DFT results

A-type La2O3, vanadium dopant on a La site, charge +1, spin 1/2, about Cs symmetry, nucleus: V with 4 O at 1.77 to 1.86 Å, part of the defect and with the most spin
functional: PBEsol on HSE06 geometries
remark: not checked against measurements
quadrupole coupling eQVzz/h of ⁵¹V: 6.72 MHz

Si2N2O [Cmc21], vanadium (V, which isn't a vacancy) on Si's site, charge 0, spin 1/2, about C1 symmetry, nucleus: V with 1 O at 1.75 Å and 3 N at 1.84 to 1.85 Å, part of the defect and with the most spin
functional: hybrid DFT (HSE06)
remark: not checked against measurements
quadrupole coupling eQVzz/h of ⁵¹V: -6.72 MHz
field-gradient asymmetry η: 0.61

zircon-type HfSiO4, vanadium dopant on a Hf site, charge -2, spin 3/2, about C2v symmetry, nucleus: V with 6 O at 2.12 to 2.22 Å, part of the defect and with the most spin
functional: DD-PBE0 on HSE06 geometries
remark: not checked against measurements
quadrupole coupling eQVzz/h of ⁵¹V: 2.67 MHz

4H-SiC, vanadium dopant on a Si site neighboring a vacant C site, 4H polytype, charge +1, spin 1, on the hexagonal site of C and the hexagonal site of Si, about C3v symmetry, nucleus: V with 3 C at 2.01 to 2.02 Å, part of the defect and with the most spin
functional: r2SCAN on HSE06 geometries
remark: not checked against measurements
quadrupole coupling eQVzz/h of ⁵¹V: -2.41 MHz